crystal, space group, functional, computed min. direct gap [eV]
NaAsP2Se6, R3, HSE, 2.38